Calculated properties

InPS2Se2 (C2), (100) surface, 14.7 Å film / r2SCAN (remark: doubtful: it includes the strain energy of another functional's geometry) / E$_{surf}$ 0.35 J m⁻²
Ag$_{2}$SiSSe$_{2}$ (Cmc2$_{1}$) / PET-OMAD-S (machine-learned potential) / ΔH$_{f}$ -0.28 eV per atom
Sc$_{2}$InAl$_{3}$N$_{6}$ (Pmm2), P-on-N substitution (next to 4 Al and 2 In), 1/24 substitution / r2SCAN / lattice parameter a 3.059 Å / unit cell dimension b 4.479 Å / lattice parameter c 9.194 Å / mean dopant–neighbour distance over the 6 closest atoms 2.371 Å / relative change in mean atomic volume 4.069 %
VPt2SSe5 (Cm) / rVV10 / V/N 21.5 Å3/atom
Fe$_{3}$Al$_{5}$(110) surface (P4/mmm), t$_{film}$ = 4.1 Å / PBEsol / net magnetic moment μ 0.69 μB per atom
Ti$_{2}$RhCuAl$_{8}$ (P4/mmm), Si-on-Al substitution (next to 5 Al, 2 Rh and 2 Ti), 1/16 substitution / BLYP / density of states N(E) averaged over approximately E$_{F}$ ± 0.4 eV 0.479 states/eV per atom
MnFe$_{4}$Ni(010) surface (Amm2), t$_{film}$ = 8.5 Å / PBEsol / E$_{vac}$ − E$_{F}$ 4.14 eV
YScInN$_{3}$(100) surface (P4/nmm), t$_{film}$ = 9.9 Å / r2SCAN / electron affinity χ 3.07 eV
HfTiMnRh (P4mm), neutral Hf-on-Ti antisite, 32-atom cell, from the pure elements / MACE-MPA-0 (machine-learned potential) / E$_{f}$ 0.09 eV
Y$_{3}$Pt$_{2}$Si$_{3}$(110) surface (Cmcm), t$_{film}$ = 7.8 Å / r2SCAN / density of states N(E) averaged over approximately E$_{F}$ ± 0.2 eV 0.619 states/eV per atom
YZrP$_{2}$(10$\bar{1}$0) surface (R$\bar{3}$m), t$_{film}$ = 7.7 Å / rMS-RPBEl / E$_{vac}$ − E$_{F}$ 3.61 eV
Ca$_{6}$Pd$_{2}$Ge (P$\bar{6}$2m) / optB88-vdW (remark: doubtful: it includes the strain energy of another functional's geometry) / ΔH$_{f}$ -0.56 eV per atom